DFT results

[r2SCAN with HSE06 band edges] HfSnO4 (Cmmm), Sn(Hf), at the defect's most favorable μ limit: defect formation energy at the valence band maximum (q = 0) = 0.02 eV
[r2SCAN with HSE06 band edges] InNbO4 (C2/m), V(Nb), at the defect's most favorable μ limit: defect formation energy at the valence band maximum (q = +3) = 3.60 eV, defect formation energy at the valence band maximum (q = +2) = 5.24 eV, defect formation energy at the valence band maximum (q = 0) = 6.96 eV, defect formation energy at the valence band maximum (q = -1) = 8.96 eV, defect formation energy at the valence band maximum (q = -2) = 11.70 eV, defect formation energy at the valence band maximum (q = -3) = 14.71 eV
[r2SCAN with HSE06 band edges] La2Si2O7 (P1), Fe(La), Wyckoff 1a (0.06, 0.53, 0.48), at the chemical potential limit that most favors the defect (remark: further charges may be stable): defect formation energy at the valence band maximum (q = 0) = 1.47 eV
[r2SCAN with HSE06 band edges] CaBi2O4 (C2/c), Pb(Bi), Wyckoff site 8f, x = 0.08, y = 0.26, z = 0.99, optimal growth conditions for forming this defect: defect formation energy at the valence band maximum (q = +1) = 0.23 eV